Computed values

At the DFT-PBEsol level, Ti3MoAl2 (Cmmm) (-1.5% biaxial strain in the (100) plane) shows a volume of 15.3 Å³/atom.
At the DFT-r2SCAN level, Zr2CoGe2 (No. 12) shows a shortest distance from Co to its first shell of neighbours of 2.297 Å and a longest distance from Co to its first shell of neighbours of 2.450 Å.
At the DFT-PBEsol level, Sr2AsF (No. 166) shows a formation energy of -1.98 eV/atom.
According to PET-OMat-S (machine-learned potential), NaCl-type NpP has a shear modulus (Hill average) of 21.08 GPa, a Young's modulus (Hill average) of 57.02 GPa, an elastic constant C11 of 198.9 GPa, an elastic constant C12 of -3.05 GPa, an elastic constant C44 of 0.79 GPa and a Poisson's ratio (Hill average) of 0.352.
According to DFT-HSE06, NbAl6 (No. 12) (-1.6% [001] uniaxial strain) has a volume of 16.4 Å³/atom.
At the DFT-PBEsol level, Ag2CdSnS2Se2 (Fmm2) shows a calculated band gap of 0.00 eV.
At the SOGGA level, Mo16AgAu (C2/m) (+1.6% uniaxial strain along [100]) shows a density of states within about 0.4 eV of the Fermi level of 0.868 states/eV per atom.
At the EAM (force field) level, Fe2Pt3Pd7 (No. 12) (under +1.8% shear between [010] and [100]) shows an energy relative to the unstrained cell of 1.078 meV/atom and a shear stress of 1.360 GPa.